Tl₃MoBr₅ in C2/m, No. 12 was studied in r2SCAN+U, where its total magnetic moment per atom equals 0.0 μ_B/atom.